{"compound": "CuNiRu", "space_group": "Imm2", "system": "+1.6% uniaxial strain along [010]", "method": "DFT (r2SCAN)", "longest Cu–neighbour distance in the first coordination sphere [Å]": 2.598, "mean lateral strain ε_lat [%]": -0.620}
{"compound": "SrCuSe2", "space_group": "Cmcm", "system": "-2.4% biaxial strain in the (001) plane", "method": "DFT (r2SCAN)", "longest Cu–neighbour distance in the first coordination sphere [Å]": 2.463, "out-of-plane strain ε⊥ for the (001) orientation [%]": 1.178}
{"compound": "V3CuO8", "space_group": "C2/m", "system": "+1% biaxial strain in the (010) plane", "method": "DFT (r2SCAN)", "longest Cu–neighbour distance in the first coordination sphere [Å]": 1.889, "out-of-plane strain ε⊥ for the (010) orientation [%]": -0.559}
{"compound": "Ni3Cu3Ga2", "space_group": "Pmmm", "method": "DFT (r2SCAN)", "longest Cu–neighbour distance in the first coordination sphere [Å]": 2.579}
{"compound": "Au3Cu2La2", "space_group": "C2/m", "system": "at 2 GPa", "method": "DFT (r2SCAN)", "longest Cu–neighbour distance in the first coordination sphere [Å]": 3.462, "volumetric change [%]": -2.072}
{"compound": "Cu12Al3Ti", "space_group": "Fmm2", "system": "+0.5% uniaxial strain along [100]", "method": "DFT (r2SCAN)", "longest Cu–neighbour distance in the first coordination sphere [Å]": 2.655, "mean lateral strain ε_lat [%]": -0.118}
{"compound": "Al9Ag2Cu4", "space_group": "C2/m", "system": "+0.75% uniaxial strain along [010]", "method": "DFT (r2SCAN)", "longest Cu–neighbour distance in the first coordination sphere [Å]": 2.947, "mean lateral strain ε_lat [%]": -0.254}
{"compound": "La2NiCuSi4", "space_group": "Amm2", "method": "DFT (r2SCAN)", "longest Cu–neighbour distance in the first coordination sphere [Å]": 2.468}
{"compound": "CuFe2Zr3", "space_group": "Cmmm", "system": "-1% biaxial strain in the (001) plane", "method": "DFT (r2SCAN)", "longest Cu–neighbour distance in the first coordination sphere [Å]": 3.181, "out-of-plane strain ε⊥ for the (001) orientation [%]": 0.764}
{"compound": "Ni3AuCu2Sn2", "space_group": "Amm2", "system": "+3% uniaxial strain along [001]", "method": "DFT (r2SCAN)", "longest Cu–neighbour distance in the first coordination sphere [Å]": 3.079, "mean lateral strain ε_lat [%]": -1.007}
{"compound": "Cu2SiSe3", "space_group": "Cc", "system": "-1.6% biaxial strain in the (010) plane", "method": "DFT (r2SCAN)", "longest Cu–neighbour distance in the first coordination sphere [Å]": 2.432, "out-of-plane strain ε⊥ for the (010) orientation [%]": 1.234}
{"compound": "AlHg2CuSe4", "space_group": "Cm", "system": "+1% uniaxial strain along [001]", "method": "DFT (r2SCAN)", "longest Cu–neighbour distance in the first coordination sphere [Å]": 2.673, "mean lateral strain ε_lat [%]": -0.256}
{"compound": "Cu2Ag2Co3", "space_group": "Cm", "system": "at 5 GPa", "method": "DFT (PBEsol)", "longest Cu–neighbour distance in the first coordination sphere [Å]": 3.415, "volumetric change [%]": -3.046}
{"compound": "Rh3PtCu4", "space_group": "P2/m", "system": "at 12 GPa", "method": "DFT (r2SCAN)", "longest Cu–neighbour distance in the first coordination sphere [Å]": 2.659, "volumetric change [%]": -4.848}
{"compound": "Cu2GeSe3 (copper germanium selenide)", "space_group": "Cmc21", "system": "-0.5% biaxial strain in the (010) plane", "method": "hybrid DFT (HSE06)", "longest Cu–neighbour distance in the first coordination sphere [Å]": 2.445, "out-of-plane strain ε⊥ for the (010) orientation [%]": 0.407}
{"compound": "CdCu2SiSe2Te2", "space_group": "Fmm2", "method": "hybrid DFT (HSE06)", "longest Cu–neighbour distance in the first coordination sphere [Å]": 2.579}
{"compound": "RhCu2Al4", "space_group": "Cmmm", "method": "DFT (r2SCAN)", "longest Cu–neighbour distance in the first coordination sphere [Å]": 3.046}
{"compound": "orthorhombic tricopper germanide", "system": "+1% biaxial strain in the (001) plane", "method": "DFT (r2SCAN)", "longest Cu–neighbour distance in the first coordination sphere [Å]": 2.657, "out-of-plane strain ε⊥ for the (001) orientation [%]": -1.101}
{"compound": "Cu13Pd2", "space_group": "P-1", "system": "+3% biaxial strain in the (001) plane", "method": "DFT (r2SCAN)", "longest Cu–neighbour distance in the first coordination sphere [Å]": 2.841, "out-of-plane strain ε⊥ for the (001) orientation [%]": -3.863}
{"compound": "Cu12AgNiGe2", "space_group": "Imm2", "system": "-2.4% biaxial strain in the (001) plane", "method": "DFT (r2SCAN)", "longest Cu–neighbour distance in the first coordination sphere [Å]": 2.715, "out-of-plane strain ε⊥ for the (001) orientation [%]": 2.705}
{"compound": "Cu3InSn3Bi", "space_group": "Pmm2", "system": "at 3 GPa", "method": "DFT (r2SCAN)", "longest Cu–neighbour distance in the first coordination sphere [Å]": 2.819, "volumetric change [%]": -4.882}
{"compound": "Sn3CuAgAu7", "space_group": "Imm2", "method": "DFT (r2SCAN)", "longest Cu–neighbour distance in the first coordination sphere [Å]": 2.984}
{"compound": "monoclinic Cu2SiS3", "system": "+1.5% biaxial strain in the (001) plane", "method": "hybrid DFT (HSE06)", "longest Cu–neighbour distance in the first coordination sphere [Å]": 2.422, "out-of-plane strain ε⊥ for the (001) orientation [%]": -0.892}
{"compound": "Pd2Cu2Ag3", "space_group": "Cm", "system": "+2% biaxial strain in the (010) plane", "method": "DFT (r2SCAN)", "longest Cu–neighbour distance in the first coordination sphere [Å]": 3.030, "out-of-plane strain ε⊥ for the (010) orientation [%]": -3.510}